Calculated properties

| formula | symmetry | case | method | remark | result |
|---|---|---|---|---|---|
| Ir | Fm-3m, No. 225 | [1-12] step on the (110) surface, unreconstructed monolayer-high step modeled by a (7 5 -1) vicinal slab with 6.6 Å terraces, at the Ir site having 6 neighbors within a radius of 3.25 Å | DFT-PBEsol | - | atomic shift from the bulk-truncated position perpendicular to the vicinal plane (positive toward the vacuum) -0.20 angstrom; average bond length change relative to bulk -3.8 %; mean energy of the filled d states (EF set to zero) -2.83 eV |
| beta-Ga₂O₃ (010) (clean surface) | - | Cl atom (in AlCl2; bonded to Al) of reacted AlCl3 (split into AlCl2 (on Ga and O) and Cl (on Ga)), surface concentration Γ = 0.73 nm⁻² | r2SCAN ΔSCF on r2SCAN+rVV10 geometries | its lab check passed, but had no case like this; the surface is metastable, as it has a lower form; other products may be lower | binding energy Eb of the chlorine 2p3/2 level with respect to the vacuum level of the surface without adsorbates (calibrated to one measured line) 204.98 eV |
| (110) face of bare tungsten | - | ordered monolayer of the carboxylic acid C7H5F9O2 (R-COOH → RCOO* + ½ H2, R = 1H,1H,2H,2H-perfluorohexyl), molecules packed at 3.54 per nm², 1 to a cell | rev-vdW-DF2 | not checked against measurements; a carboxylate has bent over, and binds through its carbon too | energy of reaction per attached molecule starting from the unfunctionalised substrate and the gas (negative if downhill) -2.62 eV; monolayer formation energy per unit area from the uncoated surface and the gas (negative if favourable) -9.3 eV/nm² |
| TiSi₂ | Cmcm, No. 63 | Hf replacing Si, most favorable crystallographically distinct site | optB86b-vdW on r2SCAN geometries | not checked against measurements | solution energy of Hf relative to bulk Hf and bulk Si 0.97 eV |
| reaction Rh(EtCp)(cod)* → Rh(cyclo[CH2CH2CHCHCH2CHCHCH])(EtCp)* + H* on Rh(111) | - | cod: 1,5-cyclooctadiene | harmonic transition-state theory on rev-vdW-DF2 | this method missed its lab check on barriers; an adsorbate's ring lies on the surface, and has nearly left its metal | log10 of the reverse rate coefficient in s⁻¹ per surface site at 300 °C, for unit coverages of the reacting species -7.9 |
| a-InGaO (In:Ga = 3:1) | - | In atom (neighbours O at 2.05, 2.10, 2.11, 2.12 and 2.32 Å; nearest metal In at 3.08 Å; 2.45 Å from the defect) at an O vacancy (charge +2; the missing O was bonded to 2 In and 1 Ga; nearest metals Ga at 2.3 Å, In at 2.5 Å, In at 2.5 Å, Ga at 2.6 Å and In at 2.9 Å) | DFT-r2SCAN | not checked against measurements; a learned potential made the glass; without the cell's charged background, about 0.2 eV higher per unit of positive charge; with the core hole its sign may differ | ΔEB(In 1s, initial state) with respect to the pristine-film In average 0.80 eV; In 1s binding energy shift in the initial-state approximation, relative to the same atom without the defect 0.82 eV |
| a-GaZnO (Ga:Zn = 1:5) | - | O atom (bonded to 1 Ga and 3 Zn; 2.80 Å from the defect) at an O vacancy holding one H (charge -1; as H on metal; the missing O was bonded to 2 Ga and 1 Zn; nearest metals Ga at 1.6 Å, Zn at 2.0 Å, Ga at 2.9 Å, Zn at 3.0 Å and Zn at 3.3 Å) | DFT-r2SCAN | not checked against measurements; a learned potential made the glass; metals trap two of the electrons, and in HSE06 such forms are almost never as stable as charge +1; without the cell's charged background, about 0.2 eV higher per unit of positive charge; with the core hole its sign may differ | ΔEB(O 1s, initial state) with respect to the pristine-film O average 0.52 eV; O 1s binding energy shift in the initial-state approximation, relative to the same atom without the defect 0.10 eV |
| the gas-phase ligand exchange Ti(C2H5)F3 + Zn(C2H5)2 → Ti(C2H5)2F2 + Zn(C2H5)F | - | - | collision-limit rate theory on CCSD(T)//ωB97X-D3(BJ) | not checked against measurements; no saddle was found, and the real rate may be far lower | upper bound on log10(k∞/cm³ molecule⁻¹ s⁻¹) at 100 °C -22.8; upper bound on log10(k∞/cm³ molecule⁻¹ s⁻¹) at 200 °C -19.9; upper bound on log10(k∞/cm³ molecule⁻¹ s⁻¹) at 300 °C -18.1; upper bound on log10(k∞/cm³ molecule⁻¹ s⁻¹) at 400 °C -16.8 |
| A-La₂O₃ | - | Bi replacing La, each chemical potential set to the energy per atom of the pure element | DFT-HSE06 | a hybrid suits this metal reservoir poorly; not checked against measurements | E_f(q = -2, EF = E_VBM) 13.92 eV |
| a-InZnO (In:Zn = 2:1) | - | O atom (neighbours Zn at 2.05 Å (which has 5 O), In at 2.07 Å (5 O), In at 2.20 Å (5 O), In at 2.38 Å (6 O); 3.78 Å from the defect) at an O vacancy (charge 0; the missing O was bonded to 3 In and 1 Zn; nearest metals Zn at 1.8 Å, In at 1.8 Å, In at 2.5 Å, In at 2.7 Å and Zn at 3.8 Å) | LAK with a full core hole on r2SCAN geometries | such values missed their lab check; a learned potential made the glass | O K-edge XAS onset shift vs. the same atom in the defect-free structure -0.54 eV; centre-of-gravity shift of the O K-edge absorption spectrum with respect to the same atom in the defect-free cell -0.23 eV |
| C | Fd-3m | vacancy of C next to interstitial H, charge -2, Cs symmetry, atom: the defect's H, with 1 C as neighbours | DFT-r2SCAN | may depend on the cell's size and k-points | on-site force constant along the stiffest axis (all other atoms fixed) 26.6 eV/Å²; on-site force constant along the intermediate principal axis (all other atoms fixed) 6.92 eV/Å²; self-force constant along the softest principal axis with the rest of the lattice frozen 3.72 eV/Å²; H − D isotopic difference in harmonic zero-point vibrational energy (ZPVE) 89 meV |
| CuAu-I ordered InGaAs2 | P-4m2 | S on As's site next to interstitial H, In and Ga in alternate (001) planes (the real alloy is mostly random), charge 0, Cs symmetry, local vibrational mode: the highest of 5, mainly a stretch of Ga-H | PBEsol at r2SCAN's lattice | - | harmonic wavenumber for a supercell of 64 lattice sites with single-k-point sampling 1595 cm⁻¹ |